Computed values

At the r2SCAN+D3(BJ) level, In2TeSe (Cm) (+3% uniaxial deformation along [010]) (remark: without LO-TO splitting) shows a highest optical phonon frequency at Γ of 205 1/cm.
At the HSE12s+SOC level, Ru3Al5 (P2/m) shows a theoretical band gap of 0.00 eV.
At the PET-OMat-S (machine-learned potential) level, InN (P-6m2) shows a lowest zone-center optical phonon frequency (negative if imaginary) of 175.8 1/cm.
At the HISS level, Pb5SnS4Se2 (P-3m1) shows a mean atomic volume of 26.9 Å³ per atom.